Calculated properties

- ZnSc2GeN4 (I-4): GGA-PBEsol calculated band-gap energy 2.68 eV
- AlGa2Ge (P4/mmm): HSE calculated band-gap energy 0.00 eV